SnSiS2Se2, nanosheet, +6% biaxial strain in its plane by DFT-LDA (remark: doubtful) -> electron affinity 6.43 eV
GeBi2Te4, nanosheet by HSE03 (remark: doubtful) -> electron affinity 4.12 eV
ZrSSe, nanosheet by hybrid DFT (HSE06) -> electron affinity 5.02 eV
Zr2S3Se, sheet by DFT (PBE) -> electron affinity 5.27 eV